Simulation summary

According to r²SCAN, benitoite-type BaSi4O9 (absolute temperature 600 K) has a κ_L of 3.2 W m⁻¹ K⁻¹, an isotopically pure κ_ph of 3.3 W m⁻¹ K⁻¹, a polycrystalline lattice thermal conductivity (100 nm grain size) of 2.9 W m⁻¹ K⁻¹, a thermal diffusivity α (lattice only) of 1.1 mm²/s, a C_V/V of 2.88 MJ/(m³ K) and a heat-capacity-weighted anharmonic linewidth-to-frequency ratio in percent of 2.9.

At the r²SCAN level, trigonal SrCd2P2 (No. 164) (absolute temperature 300 K) shows a lattice thermal conductivity (κ_l) along [100] of 4.5 W m⁻¹ K⁻¹, a lattice thermal conductivity along [010] of 4.5 W m⁻¹ K⁻¹ and a phonon thermal conductivity parallel to c of 3.5 W m⁻¹ K⁻¹.

At the r²SCAN+U level, O3-potassium chromite (absolute temperature 600 K) shows a lattice thermal conductivity (κ_l) along [100] of 12 W m⁻¹ K⁻¹, a lattice thermal conductivity along [010] of 12 W m⁻¹ K⁻¹ and a phonon thermal conductivity parallel to c of 6.1 W m⁻¹ K⁻¹.

At the r²SCAN level, trigonal Mg2ZnSb2 (No. 156) (absolute temperature 300 K) shows a κ_L of 1.3 W m⁻¹ K⁻¹, an isotopically pure κ_ph of 1.3 W m⁻¹ K⁻¹, a polycrystalline lattice thermal conductivity (100 nm grain size) of 1.1 W m⁻¹ K⁻¹, a thermal diffusivity α (lattice only) of 0.81 mm²/s, a C_V/V of 1.61 MJ/(m³ K) and a heat-capacity-weighted anharmonic linewidth-to-frequency ratio in percent of 7.0.

At the r²SCAN+rVV10 level, trigonal InSiTe3 (No. 162) (absolute temperature 600 K) shows a lattice thermal conductivity (κ_l) along [100] of 1.2 W m⁻¹ K⁻¹, a lattice thermal conductivity along [010] of 1.2 W m⁻¹ K⁻¹ and a phonon thermal conductivity parallel to c of 0.47 W m⁻¹ K⁻¹.

At the r²SCAN level, tetragonal Li2O (lithium oxide) (No. 136) (absolute temperature 300 K) shows a lattice thermal conductivity (κ_l) along [100] of 16 W m⁻¹ K⁻¹, a lattice thermal conductivity along [010] of 16 W m⁻¹ K⁻¹ and a phonon thermal conductivity parallel to c of 29 W m⁻¹ K⁻¹.

According to r²SCAN, monoclinic NdEr3S6 (No. 11) (absolute temperature 300 K) has a lattice thermal conductivity (κ_l) along [100] of 2.5 W m⁻¹ K⁻¹, a lattice thermal conductivity along [010] of 4.5 W m⁻¹ K⁻¹ and a phonon thermal conductivity parallel to c of 3.5 W m⁻¹ K⁻¹.

According to r²SCAN, monoclinic YVOSe2 (No. 12) (absolute temperature 300 K) has a κ_L of 3.3 W m⁻¹ K⁻¹, an isotopically pure κ_ph of 3.4 W m⁻¹ K⁻¹, a polycrystalline lattice thermal conductivity (100 nm grain size) of 2.5 W m⁻¹ K⁻¹, a thermal diffusivity α (lattice only) of 1.6 mm²/s, a C_V/V of 2.08 MJ/(m³ K) and a heat-capacity-weighted anharmonic linewidth-to-frequency ratio in percent of 2.0.

At the r²SCAN level, orthorhombic TbPS (No. 62) (absolute temperature 600 K) shows a κ_L of 3.1 W m⁻¹ K⁻¹, an isotopically pure κ_ph of 3.1 W m⁻¹ K⁻¹, a polycrystalline lattice thermal conductivity (100 nm grain size) of 2.5 W m⁻¹ K⁻¹, a thermal diffusivity α (lattice only) of 1.5 mm²/s, a C_V/V of 2.00 MJ/(m³ K) and a heat-capacity-weighted anharmonic linewidth-to-frequency ratio in percent of 2.1.

At the r²SCAN+U level, monoclinic Li2NiO3 (No. 12) (absolute temperature 300 K) shows a lattice thermal conductivity (κ_l) along [100] of 16 W m⁻¹ K⁻¹, a lattice thermal conductivity along [010] of 14 W m⁻¹ K⁻¹ and a phonon thermal conductivity parallel to c of 8.8 W m⁻¹ K⁻¹.

At the r²SCAN level, V2O3(SeO4)2 (C2/c) (at 600 K) shows a lattice thermal conductivity (κ_l) along [100] of 2.1 W m⁻¹ K⁻¹, a lattice thermal conductivity along [010] of 1.4 W m⁻¹ K⁻¹ and a phonon thermal conductivity parallel to c of 1.6 W m⁻¹ K⁻¹.

At the r²SCAN level, La2OSeF2 (R-3m) (at 600 K) shows a lattice thermal conductivity (κ_l) along [100] of 2.1 W m⁻¹ K⁻¹, a lattice thermal conductivity along [010] of 2.1 W m⁻¹ K⁻¹ and a phonon thermal conductivity parallel to c of 1.3 W m⁻¹ K⁻¹.